DFT results

formula, space group, case, functional, remark, result
K2VBr3F, Immm, -, HSE06, not the ground state, magnetic moment 0.43 Bohr magnetons per atom
InSbSeTe2, C2/m, -, rVV10, without LO-TO splitting, highest-frequency Γ mode without LO–TO splitting 166 cm^-1
In3Al2P4Sb, Imm2, on the lattice of In3Al2As4Sb, r²SCAN, -, lowest optical phonon frequency at Γ (imaginary shown as negative) 47.91 cm^-1
stannite Cu2HgSnTe4, -, +0.75% biaxial strain in the (001) plane, r²SCAN, -, lowest optical phonon frequency at Γ (imaginary shown as negative) 36.36 cm^-1